Calculations on Bi2N [I41/amd] with r2SCAN yield a formation energy of 0.73 eV/atom.
Calculations on NaSnN [P63mc, hexagonal] with r2SCAN+D3(BJ) yield a formation energy of -0.27 eV/atom.
Calculations on HfPtCu2 [P4/mmm] with SevenNet-0 (machine-learned potential) yield a formation energy of -0.46 eV/atom.
Calculations on WMo2Pt [P42/mmc, tetragonal] with SCAN+rVV10 (remark: doubtful: it includes the strain energy of another functional's geometry) yield a formation energy of -0.15 eV/atom.
Calculations on Ti2Rh2CoNi3 [Fmmm, orthorhombic] with MACE-MPA-0 (machine-learned potential) yield a formation energy of -0.51 eV/atom.
Calculations on AgZn2AlO4 [I-42m, tetragonal] with PBEsol yield a formation energy of -1.64 eV/atom.
Calculations on YZrB4 [P6/mmm, hexagonal] ((2+2) SL) with PBEsol yield a formation energy of -0.86 eV/atom.
With rMS-RPBEl, we obtain for Sc3GeTe2 [P-3m1, trigonal] a formation energy of -1.09 eV/atom.
With PET-OMat-S (machine-learned potential), we obtain for LaPdP [I41md, tetragonal] a formation energy of -1.30 eV/atom.
With PET-OMat-S (machine-learned potential), we obtain for YPd3Ga4 [P4/mmm, tetragonal] a formation energy of -0.61 eV/atom.
With r2SCAN, we obtain for InNiSn [F-43m] a formation energy of -0.20 eV/atom.
With vdW-DF-C09, we obtain for NiAu2Zn [P4/mmm] a formation energy of -0.13 eV/atom.
With MS0, we obtain for RuCuAl2 [Cmme, orthorhombic] a formation energy of -0.56 eV/atom.
With TM, we obtain for RuNiIr [I4mm, tetragonal] a formation energy of 0.06 eV/atom.
With r2SCAN, we obtain for Sr5Ca3Ru2N8 [P1, triclinic] a formation energy of -0.65 eV/atom.
Calculations on In3Ga3N4As2 [P3m1] with HSE06 (remark: doubtful: it includes the strain energy of another functional's geometry) yield a formation energy of -0.04 eV/atom.